Task: estimate the r2SCAN+rVV10 result for a wurtzite Al0.75Y0.25N(0001) film sandwiched between Ta-terminated TaN(111) electrodes under short-circuit conditions (8 cation layers thick, ordered alloy with zigzag minority-cation chains, rock-salt TaN strained to match the film, abrupt single-domain model, interface with the polarization pointing away from it) (remark: not checked against measurements; the electrode is strained by up to 7.8%; an electrode reconstructed).
Answer: areal density of contacts from the film's N to the electrode's Ta 10.7 per nm², shortest length of contacts from the film's N to the electrode's Ta 2.00 Å, mean length of contacts from the film's N to the electrode's Ta 2.09 Å, areal density of contacts from the film's Al to the electrode's Ta 24.2 per nm², shortest length of contacts from the film's Al to the electrode's Ta 3.10 Å and mean length of contacts from the film's Al to the electrode's Ta 3.25 Å

Task: estimate the r2SCAN+rVV10 result for a short-circuited metal-insulator-metal stack (metal: Ta(111), insulator: wurtzite Al0.67Sc0.33N(0001)) (8 cation planes thick, ordered alloy with zigzag chains of the rarer cation, bcc Ta strained to fit the film, single domain, at the interface that the polarization points toward) (remark: not checked against measurements; the electrode is strained by up to 5.3%; an electrode reconstructed; an interface reacted).
Answer: areal density of contacts from the film's N to the electrode's Ta 8.4 per nm², shortest length of contacts from the film's N to the electrode's Ta 2.10 Å, mean length of contacts from the film's N to the electrode's Ta 2.25 Å, areal density of contacts from the film's Al to the electrode's Ta 20.5 per nm², shortest length of contacts from the film's Al to the electrode's Ta 2.64 Å and mean length of contacts from the film's Al to the electrode's Ta 3.01 Å

Q: What does r2SCAN+rVV10 give for a wurtzite GaN(0001) film sandwiched between Ta-terminated TaN(111) electrodes under short-circuit conditions (8 cation planes thick, rock-salt TaN strained to fit the film, single domain, at the interface that the polarization points away from) (remark: not checked against measurements; an interface reacted)?
A: The areal density of contacts from the film's N to the electrode's Ta is 11.4 per nm², the shortest length of contacts from the film's N to the electrode's Ta is 2.09 Å, the mean length of contacts from the film's N to the electrode's Ta is 2.09 Å, the areal density of contacts from the film's Ga to the electrode's Ta is 34.2 per nm², the shortest length of contacts from the film's Ga to the electrode's Ta is 3.27 Å and the mean length of contacts from the film's Ga to the electrode's Ta is 3.27 Å.

Task: estimate the r2SCAN+rVV10 result for a short-circuited metal-insulator-metal stack (metal: Ta(110), insulator: wurtzite AlN(0001)) (8 cation planes thick, bcc Ta strained to fit the film, abrupt single-domain model, at the interface that the polarization points away from) (remark: not checked against measurements).
Answer: areal density of contacts from the film's N to the electrode's Ta 18.0 per nm², shortest length of contacts from the film's N to the electrode's Ta 2.08 Å, mean length of contacts from the film's N to the electrode's Ta 2.35 Å, areal density of contacts from the film's Al to the electrode's Ta 34.5 per nm², shortest length of contacts from the film's Al to the electrode's Ta 2.84 Å and mean length of contacts from the film's Al to the electrode's Ta 3.16 Å

Task: estimate the r2SCAN+rVV10 result for a wurtzite Al0.75Sc0.25N(0001) film sandwiched between Ta-terminated TaC(111) electrodes under short-circuit conditions (thickness: 8 cation planes, alloy ordering: zigzag chains of the minority cation, electrodes: B1 TaC strained to the film, model: abrupt, single-domain, interface: the one P points to) (remark: not checked against measurements).
Answer: areal density of contacts from the film's N to the electrode's Ta 2.8 per nm², shortest length of contacts from the film's N to the electrode's Ta 2.62 Å, mean length of contacts from the film's N to the electrode's Ta 2.62 Å, areal density of contacts from the film's Al to the electrode's Ta 25.1 per nm², shortest length of contacts from the film's Al to the electrode's Ta 2.90 Å and mean length of contacts from the film's Al to the electrode's Ta 2.93 Å